Formula, Case, Theory, Remark, Relative enthalpy ΔH at 298 K (isolated reactants taken as zero) [kJ/mol]
reactant adduct in the vapor-phase protolysis step RhCl3 + H2O2 → Rh(OOH)Cl2 + HCl, singlet spin state, PBE0-D3(BJ)//ωB97X-D3(BJ), not checked against measurements; a ground state's spin is unsure, -94.8